DFT results

PET-OMAD-S (machine-learned potential) run on Bi3SbS3 (P2_1/m, No. 11) finished: bulk modulus = 31 GPa
r2SCAN meta-GGA run on Ti2ScN (R3m), on the lattice of Ti2InN finished: calculated band gap = 0.0 eV
BEEF-vdW run on Fe5Al3 (Cmmm, No. 65) (remark: doubtful) finished: reflectance at 589 nm = 58.59 %, refractive index at 589 nm = 2.790, extinction coefficient at 589 nm = 3.548, refractive index at 193 nm = 1.910, extinction coefficient at 193 nm = 1.877
PET-OMat-S (machine-learned potential) run on Fe7TlN2 (P4/mmm) finished: lowest optical phonon at the zone centre (negative if imaginary) = 75.61 cm⁻¹
r2SCAN meta-GGA run on MgPb2ZnS4 (I-4) (remark: doubtful: the cell's symmetry or starting geometry may have kept it from a lower structure) finished: electron effective mass = 0.49 m_e
DD-RSH-CAM run on TiCl2 (titanium dichloride) (Fmm2, No. 42), +1% biaxial (010) strain at constant perpendicular cell length finished: calculated band gap = 1.3 eV
OFR2 run on Zr3W2 (I4/mmm), +1.6% uniaxial strain along [001], other dimensions held finished: density of states within about 0.2 eV of the Fermi level = 1.485 states/eV per atom, energy relative to the unstrained cell = 2.126 meV/atom, uniaxial stress, positive in tension = 2.332 GPa
GW (G0W0@r2SCAN) run on Pb6CdSe7 (I4/mmm, No. 139) finished: calculated smallest direct gap = 0.935 eV
HSE06 hybrid DFT run on H6VO3F3 (R3m, No. 160), P = 1.5 GPa finished: magnetic moment = 0.2 μB/atom
DFT (PBEsol) run on Co2AgNi (P4/mmm, No. 123) finished: bulk modulus = 190 GPa
SOGGA run on Y4P3Bi (Pm-3m), at 1 GPa finished: reflectance at 589 nm = 37.98 %, refractive index at 589 nm = 3.091, extinction coefficient at 589 nm = 1.788, refractive index at 193 nm = 1.702, extinction coefficient at 193 nm = 2.117
PET-OMat-S (machine-learned potential) run on Bi2Ta2O7 (Fd-3m) finished: volume = 14 Å³/atom
DFT (PBEsol) run on NaAu2PO4 (I-42m) finished: density of states within about 0.2 eV of the Fermi level = 0.131 states/eV per atom
DFT (PBEsol) run on Y3Fe2Au (P4/mmm, No. 123) (remark: doubtful: the cell's symmetry or starting geometry may have kept it from a lower structure) finished: density of states within about 0.2 eV of the Fermi level = 0.926 states/eV per atom, spin polarisation near the Fermi level = -34.37 %, shear modulus (Hill average) = 25.47 GPa, Young's modulus (Hill average) = 66.84 GPa, elastic constant C11 = 84.89 GPa, elastic constant C12 = 22.25 GPa
PET-OMat-S+D3(BJ) (machine-learned potential) run on MgCd2Hg2S5 (R3m, No. 160) (remark: without LO-TO splitting) finished: highest zone-center phonon = 359 cm-1
HSE06 hybrid DFT run on BaCuTe2 (P4/nmm) finished: calculated band gap = 0.0 eV